r²SCAN+rVV10 with HSE06 band edges predicts that In(Hg) in cinnabar-type HgSe (remark: further charges may be stable) has a transition level ε(+1/0) measured from the VBM of 1.41 eV and a transition level ε(+1/0) measured down from the CBM of 0.02 eV.

r²SCAN with HSE06 band edges gives C(N) in N3WY (C2/c) (crystallographic site 8f, atomic coordinates (0.14, 0.5, 0.44)) (remark: further charges may be stable) a transition level ε(+3/−1) measured from the VBM of 1.32 eV and a transition level ε(+3/−1) measured down from the CBM of 2.05 eV.

r²SCAN gives EuO6RhSr3 (02-21) (R-3c) (top layer O (out of SrEuO2), then O, Sr2Rh, O, O and SrEuO2) a work function φ of 3.34 eV.

r²SCAN with HSE06 band edges predicts that interstitial N in La2GaN3 (C2/c) (in equilibrium with the phases into which the crystal would decompose) (remark: further charges may be stable) has a formation energy for E_F in the middle of the band gap of 2.69 eV.

HSE06 gives the (v(Al) + Zn(Al)) complex in alpha-Al2O3 (R-3c) (remark: Zn_Al–v_Al can rearrange into a lower defect; v_Al can rearrange into a lower defect) an association energy (positive = bound) for (Zn(Al)-v(Al))′ formed from Zn(Al)′ + v(Al)^{×} of 0.28 eV, an association energy (positive = bound) for (Zn(Al)-v(Al))′′ formed from Zn(Al)′ + v(Al)′ of -0.02 eV and an association energy (positive = bound) for (Zn(Al)-v(Al))′′′ formed from Zn(Al)′ + v(Al)′′ of -0.35 eV.

r²SCAN+rVV10 with HSE06 band edges predicts that P(Si) in orthorhombic S2Si (growth conditions most conducive to defect formation) has a formation energy at the VBM for charge state +1 of -0.78 eV, a formation energy at the VBM for charge state 0 of 1.26 eV and a formation energy at the VBM for charge state -1 of 3.63 eV.

r²SCAN gives the (110) face of clinoenstatite (MgO3Si) (P21/c) (top layer 2 O, then 2 Mg, from the bulk band edges) an IP of 7.91 eV.

HSE06 gives the (Si(Zr) + Ga(Zr)) complex in monoclinic O2Zr (P21/c) (remark: the host may rearrange around Ga_Zr–Si_Zr(+1)) a transition level ε(+1/0) measured from the VBM of 0.63 eV and a transition level ε(+1/0) measured down from the CBM of 4.58 eV.

r²SCAN with HSE06 band edges gives Zr(Sc) in B4Ba2O11Sc2 (C2/c) (on the 4c site with fractional coordinates (0.25, 0.25, 0)) (remark: further charges may be stable) a number of unpaired electrons per defect of charge +1 of 0.00 and a number of unpaired electrons per defect of charge 0 of 1.

r²SCAN+rVV10 predicts that GeO (Pmn21) has a single-layer electron affinity of 2.92 eV, an out-of-plane distance between a layer's outermost nuclei of 2.31 angstrom, a bulk interlayer spacing of 4.49 angstrom and a d_min (interlayer, atom to atom) of 3.63 angstrom.

r²SCAN gives GaOZr3 (100) (Cmcm) (top layer GaOZr3, then GaOZr3) a surface energy σ of 1.98 J m⁻².

r²SCAN with HSE06 band edges predicts that Hf(i) in HfO4Zr (P21) (remark: further charges may be stable) has a transition level ε(+4/+3) measured from the VBM of 3.46 eV, a transition level ε(+4/+3) measured down from the CBM of 2.25 eV, a transition level ε(+3/+2) measured from the VBM of 3.82 eV, a transition level ε(+3/+2) measured down from the CBM of 1.89 eV, a transition level ε(+2/+1) measured from the VBM of 4.14 eV and a transition level ε(+2/+1) measured down from the CBM of 1.56 eV.